Simulation summary

Calculations on the point defect Ru_Cu in orthorhombic copper(I) dicyanamide (space group Cmcm, #63) (1 in 6) with LDA (remark: doubtful: the moment doesn't fit the electron count, so bands are partly filled on this k-mesh) yield a calculated width of the largest electronic gap close to EF of 0.200 eV and a calculated electronic gap between occupied and empty levels of 0.000 eV. Calculations on rhombohedral Ba4N2HI (space group R-3m, #166) with HSE06 yield a calculated width of the largest electronic gap close to EF of 2.004 eV and a calculated electronic gap between occupied and empty levels of 2.004 eV. Calculations on the point defect Mg_i⁰ in orthorhombic ordered Mg0.25Zn0.75Se0.25Te0.75 (space group Pmm2, #25) (32-atom cell) with HSE06 yield a calculated width of the largest electronic gap close to EF of 1.293 eV and a calculated electronic gap between occupied and empty levels of 1.293 eV. Calculations on Pb substituting for Ti in Ti3Al (space group P63/mmc) (1 in 18) with r²SCAN0 (remark: doubtful) yield a calculated width of the largest electronic gap close to EF of 0.745 eV and a calculated electronic gap between occupied and empty levels of 0.745 eV. In the lab, undoped Ti3Al (P63/mmc) shows a band gap of 0 eV (metallic, no gap). Calculations on the point defect Si_Sn in orthorhombic strontium tin oxide (space group Cmcm, #63) (1 in 6) with HSE06 yield a calculated width of the largest electronic gap close to EF of 3.852 eV and a calculated electronic gap between occupied and empty levels of 3.852 eV. As measured, undoped SrSnO3 (perovskite, Pnma) has an optical gap of 4.06 eV. With GW (G0W0 from PBEsol), we obtain for the point defect V_O⁰ (next to 1 Cd, 2 Mg and 3 Zn) in monoclinic ordered Mg0.25Cd0.25Zn0.5O (space group P2/m, #10) (32-atom cell) a calculated width of the largest electronic gap close to EF of 1.999 eV and a calculated electronic gap between occupied and empty levels of 1.999 eV. With HSE06, we obtain for the point defect Hg_In in ZB indium monoarsenide (1 in 16) a calculated width of the largest electronic gap close to EF of 0.225 eV and a calculated electronic gap between occupied and empty levels of 0.000 eV. Measurements on undoped InAs (F-43m) find a band gap of 0.35 eV (298 K). Calculations on monoclinic TiGaF5 (space group C2/c, #15) with SCAN0 yield a calculated width of the largest electronic gap close to EF of 3.574 eV and a calculated electronic gap between occupied and empty levels of 3.574 eV. Calculations on the point defect Sb_Te in orthorhombic ordered WSe1.5Te0.5 (space group Pmm2, #25) (1 in 4) with LDA yield a calculated width of the largest electronic gap close to EF of 0.625 eV and a calculated electronic gap between occupied and empty levels of 0.000 eV. Calculations on the point defect Mn_Cd (site 2 of 3) in trigonal ordered Mg0.5Cd0.5S (space group P3m1, #156) (1 in 9) with mTASK yield a calculated width of the largest electronic gap close to EF of 3.521 eV and a calculated electronic gap between occupied and empty levels of 3.521 eV. Calculations on tetragonal calcium wolframate with HISS yield a calculated width of the largest electronic gap close to EF of 6.616 eV and a calculated electronic gap between occupied and empty levels of 6.616 eV. With rMGGAC, we obtain for Cl substituting for C in AgBC4N4 (space group P-43m) (1 in 12) a calculated width of the largest electronic gap close to EF of 1.827 eV and a calculated electronic gap between occupied and empty levels of 1.827 eV. Calculations on monoclinic NaBiHf2O6 (space group C2/m, #12) with HSE06 yield a calculated width of the largest electronic gap close to EF of 4.333 eV and a calculated electronic gap between occupied and empty levels of 4.333 eV. With DD-RSH-CAM, we obtain for Cu2ZnSiSe4 (space group Pmn21) a calculated width of the largest electronic gap close to EF of 2.162 eV and a calculated electronic gap between occupied and empty levels of 2.162 eV. As measured, it has a band gap of 2.2 eV (wurtz-stannite, indirect, E parallel to c, extrapolated to 0 K). Calculations on Ga substituting for Fe (site 1 of 2) in Cs7Fe4F15 (space group P21/c) (1 in 8) with HSE06 (remark: doubtful) yield a calculated width of the largest electronic gap close to EF of 1.991 eV. Calculations on tetragonal FrKAu4P2 (space group I-4m2, #119) with HSE06 yield a calculated width of the largest electronic gap close to EF of 1.627 eV and a calculated electronic gap between occupied and empty levels of 1.627 eV.